Within ωB97X-D3(BJ), gaseous ZnMe(NSi2H6)⁻ (doublet, anion of: (disilylamido)(methyl)zinc) is found to have a r(Zn-C) of 2.035 angstrom, a r(Zn-N) of 2.011 angstrom and a C-Zn-N bond angle of 116 °.
Within ωB97X-D3(BJ), gaseous Zn(CH2SiMe3)Cl (name: chloro(trimethylsilylmethyl)zinc) is found to have a center–ligand internuclear distance R(Zn–C) of 1.922 angstrom, a r(Zn-Cl) of 2.107 angstrom and a C-Zn-Cl bond angle of 178 °.
gaseous ZnEt(NEt2) (name: (diethylamido)(ethyl)zinc) was studied in ωB97X-D3(BJ), where its center–ligand internuclear distance R(Zn–C) equals 1.942 angstrom, its r(Zn-N) equals 1.825 angstrom and its C-Zn-N bond angle equals 178 °.
Within ωB97X-D3(BJ), gaseous ZnEt(SiMe3) (name: ethyl(trimethylsilyl)zinc) is found to have a center–ligand internuclear distance R(Zn–C) of 1.969 angstrom, a r(Zn-Si) of 2.375 angstrom and a C-Zn-Si bond angle of 179 °.
gaseous Zn(CF3)2⁻ (doublet, anion of: bis(trifluoromethyl)zinc) was studied in ωB97X-D3(BJ), where its center–ligand internuclear distance R(Zn–C) equals 2.100 angstrom and its angle C-Zn-C equals 115 °.
gaseous [Zn(nPr)2]2 was studied in PBE0-D3(BJ), where its coordination bond length Zn-C, central atom to ligand equals 1.947 angstrom, its IAO charge on the central Zn equals 1.13 e, its net atomic charge of the central zinc atom by Bader partitioning equals 0.78 e and its through-space distance between the two central atoms equals 3.104 angstrom.
gaseous ZnEtF (name: ethylfluorozinc) was studied in ωB97X-D3(BJ), where its center–ligand internuclear distance R(Zn–C) equals 1.926 angstrom, its r(Zn-F) equals 1.761 angstrom and its C-Zn-F bond angle equals 180 °.
gaseous ZnMe(SiH3)⁻ (doublet, anion of: methyl(silyl)zinc) was studied in ωB97X-D3(BJ) (remark: the ion is at best metastable), where its r(Zn-C) equals 2.027 angstrom, its r(Zn-Si) equals 2.439 angstrom and its C-Zn-Si bond angle equals 132 °.
gaseous ZnMe2(NHMe2) was studied in PBE0-D3(BJ), where its coordination bond length Zn-C, central atom to ligand equals 1.952 angstrom, its coordination bond length Zn-N, central atom to ligand equals 2.342 angstrom, its IAO charge on the central Zn equals 1.23 e and its net atomic charge of the central zinc atom by Bader partitioning equals 0.86 e.
Within ωB97X-D3(BJ), gaseous ZnMe(OCH2CF3)⁺ (doublet, cation of: methyl(2,2,2-trifluoroethoxo)zinc) is found to have a center–ligand internuclear distance R(Zn–C) of 1.919 angstrom, a r(Zn-O) of 2.037 angstrom and a C-Zn-O bond angle of 169 °.
Within ωB97X-D3(BJ), gaseous ZnEt(nPr)⁺ (doublet, cation of: ethyl(propyl)zinc) is found to have a center–ligand internuclear distance R(Zn–C) of 2.060 angstrom and an angle C-Zn-C of 178 °.
gaseous ZnEt(SH)⁺ (doublet, cation of: ethyl(sulfanyl)zinc) was studied in ωB97X-D3(BJ), where its center–ligand internuclear distance R(Zn–C) equals 2.151 angstrom, its r(Zn-S) equals 2.137 angstrom and its C-Zn-S bond angle equals 177 °.
gaseous Zn(CH2tBu)Cl (name: chloro(neopentyl)zinc) was studied in ωB97X-D3(BJ), where its center–ligand internuclear distance R(Zn–C) equals 1.939 angstrom, its r(Zn-Cl) equals 2.110 angstrom and its C-Zn-Cl bond angle equals 179 °.
gaseous ZnEt(nBu) (name: butyl(ethyl)zinc) was studied in ωB97X-D3(BJ), where its center–ligand internuclear distance R(Zn–C) equals 1.957 angstrom and its angle C-Zn-C equals 178 °.
gaseous ZnMe(NEt2) was studied in PBE0-D3(BJ), where its coordination bond length Zn-C, central atom to ligand equals 1.912 angstrom, its coordination bond length Zn-N, central atom to ligand equals 1.816 angstrom, its IAO charge on the central Zn equals 1.25 e and its net atomic charge of the central zinc atom by Bader partitioning equals 0.92 e.
the transition state of the gas-phase ligand exchange Zn(CH3)2 + SiH3N(CH3)2 → Zn(N(CH3)2)(CH3) + SiH3CH3 (singlet pathway) was studied in ωB97X-D3(BJ), where its breaking Zn–C bond length equals 2.19 angstrom, its Mayer bond order of the scissile zinc–carbon bond equals 0.46, its breaking Si–N bond length equals 1.89 angstrom, its Mayer bond order of the scissile silicon–nitrogen bond equals 0.69, its r_Zn–N (forming bond) equals 2.02 angstrom and its Mayer bond order of the forming Zn-N bond equals 0.44.